Computed values

DFT-r2SCAN run on zirconium monochloride, ultrathin sheet finished: density of states within about 0.2 eV of the Fermi level = 0.192 states/eV per atom